Simulation summary

With RPBE//rev-vdW-DF2, we obtain for AlI adsorbed on Al/Ni-terminated NiAl(110) (remark: the same calculation in rev-vdW-DF2 missed its lab check) a chemisorption or physisorption energy (negative if bound) of -2.05 eV and an energy of formation from Al(s), HI(g) and H2(g) of -1.65 eV.

With ωB97M-V//r2SCAN+rVV10, we obtain for InBr3 adsorbed on silanol-terminated α-cristobalite SiO2(101), 4.9 single (non-geminal) silanols per nm² (intact molecule, surface coverage 0.61 nm^-2) (remark: the same calculation in r2SCAN+rVV10 missed its lab check; counts from the monomer, though the vapour can be largely dimers) an E_slab+ads − E_slab − E_ads,free of -1.24 eV.

Calculations on HCl adsorbed on Si/Ti-terminated Ti5Si3(0001) with optB88-vdW//rev-vdW-DF2 (remark: the same calculation in rev-vdW-DF2 missed its lab check; the program warned about an electronic state) yield a chemisorption or physisorption energy (negative if bound) of -0.49 eV.

Calculations on AlH(N(CH3)2)2 adsorbed on Al-terminated Al3Ti(110) with rev-vdW-DF2 (remark: this method missed its lab check) yield a chemisorption or physisorption energy (negative if bound) of -2.81 eV and an E_f (vs. Al(s), CH4(g), NH3(g), H2(g)) of 0.84 eV.

With RPA@PBEsol//r2SCAN+rVV10, we obtain for HfCl4(ads) on clean Pd(111) (intact molecule, surface coverage 0.95 nm^-2) (remark: not checked against measurements) an E_slab+ads − E_slab − E_ads,free of -1.77 eV.

Calculations on SiH2(NEt2)2 adsorbed on Mo(110), with half a layer of O in threefold hollows (2×1) (intact molecule, surface coverage 0.55 nm^-2) with vdW-DF2 (remark: not checked against measurements; at best metastable, as a reacted form is lower in r2SCAN+rVV10) yield an E_slab+ads − E_slab − E_ads,free of -0.98 eV.

With optB88-vdW//rev-vdW-DF2, we obtain for SiBr3CH3 adsorbed on Si-terminated tetragonal MoSi2(112) (remark: the same calculation in rev-vdW-DF2 missed its lab check) a chemisorption or physisorption energy (negative if bound) of -0.64 eV and a formation energy relative to CH4(g), SiH4(g), HBr(g) and H2(g) of -2.97 eV.

Calculations on CpH adsorbed on Si-terminated TaSi2(10-12) with r2SCAN+rVV10//rev-vdW-DF2 (remark: the same calculation in rev-vdW-DF2 missed its lab check) yield a chemisorption or physisorption energy (negative if bound) of -1.52 eV and a ΔE_f [CH4(g)/H2(g) reference] of 5.25 eV.

With r2SCAN+rVV10, we obtain for SiH2Cl2 adsorbed on bare AlN(10-10) (coverage 1.08 per nm², intact) (remark: not checked against measurements; at best metastable, as a reacted form is lower in r2SCAN+rVV10) an E_slab+ads − E_slab − E_ads,free of -0.90 eV.

With ωB97M-V//r2SCAN+rVV10, we obtain for SiCl4 on GaN(0001) with 75% of top Ga sites capped by OH and 25% by H2O (intact molecule, surface coverage 0.95 nm^-2) (remark: not checked against measurements; partly dissociated, with a bond stretched by over 18%; the slab has an unscreened polarization field; the surface is metastable, as it has a lower form; at best metastable, as a reacted form is lower in r2SCAN+rVV10; a bond of the surface opens) an E_slab+ads − E_slab − E_ads,free of -0.56 eV.

With rev-vdW-DF2, we obtain for TiCl4 on θ = 0.25 ML O (hcp hollows, 2×2) on Ru(0001) (intact molecule, surface coverage 0.99 nm^-2) (remark: not checked against measurements; partly dissociated, with a bond stretched by over 18%; at best metastable, as a reacted form is lower in r2SCAN+rVV10; a bond of the surface opens) an E_slab+ads − E_slab − E_ads,free of -2.47 eV.

Calculations on AlClF2 adsorbed on Al-terminated RuAl(100) with RPBE//rev-vdW-DF2 (remark: the same calculation in rev-vdW-DF2 missed its lab check) yield a chemisorption or physisorption energy (negative if bound) of -2.10 eV and an E_f (vs. Al(s), HCl(g), HF(g), H2(g)) of -5.42 eV.